formula; symmetry; method; result
rhombohedral LiNbWO6; #146; DFT-r2SCAN; density 5.99 g/cm³
ScOs2Si2; I4/mmm; linear response in PBEsol; electron-phonon coupling λ 0.43